First-principles data

reaction Ru(CH2CHCHCH2)(PhEt)* → Ru(PhEt)* + CH2CHCHCH2* on Ru(10-11), PhEt: ethylbenzene by RPBE//rev-vdW-DF2 => ETS − E(gas-phase reactant) -1.84 eV
breakdown of Rh(CH2CHCH2)(CO)2* into Rh(CH2CHCH2)(CO)* and CO* on an Rh(111) surface carrying a preadsorbed O layer of 7.9 atoms per nm², surface cell area 1.01 nm² by RPBE//rev-vdW-DF2 (remark: the saddle has no imaginary mode on a rigid slab; the layer rearranges into a higher form than its reference, and a lower one may exist; the search may have missed a lower arrangement of the layer) => ETS − E(gas-phase reactant) 0.39 eV, change in apparent activation energy relative to the clean surface, both measured from the gas phase 1.80 eV
reaction Ir(MeCp)(chd)* → Ir(chd)* + (MeCp)* on Ir(100), chd: 1,3-cyclohexadiene by r²SCAN+rVV10//rev-vdW-DF2 (remark: the same calculation in rev-vdW-DF2 missed its lab check) => ETS − E(gas-phase reactant) -4.57 eV
the reaction CH3CH2I* → CH2CH2I* + H* on Mo(110) precovered with 2.9 (CH3)3CN per nm², 1.75 nm² cell by r²SCAN+rVV10//rev-vdW-DF2 (remark: the same calculation in rev-vdW-DF2 missed its lab check on clean surfaces' barriers; the barrier may be too high, as the path starts above the reactants' lowest state; the path may rise further; any barrier to entering the layer is left out; only an estimate, as no saddle converged; further bonds break past the saddle) => ETS − E(gas-phase reactant) -0.38 eV